Simulation summary

Crystal & Space group & Method & K0 [GPa] \\
\hline
Y₄GeS₃ & No. 139 & r²SCAN+rVV10 & 92 \\
AuIn15As16 & I-43m & r²SCAN+rVV10 & 60 \\
Ba₃Al₂Ge₃ & No. 63 & PBEsol & 33 \\
NiSbS & No. 198 & r2SCAN & 102 \\
Sc₃AsTe₂ & No. 166 & PBEsol & 78 \\
PtSc7B24O48 & P1 & r2SCAN & 45 \\
Ir₃Zn & No. 44 & r2SCAN & 300 \\
Ga₄SnSb₂Te & No. 121 & r²SCAN+rVV10 & 51 \\
TlBC₄N₄ & No. 88 & r2SCAN & 13 \\
NiAs-type PtBi & - & PBEsol & 123 \\
Heusler Rh₂MnSn & No. 225 & r2SCAN & 187 \\
NaTaSb2 & R-3m & r²SCAN+rVV10 & 49 \\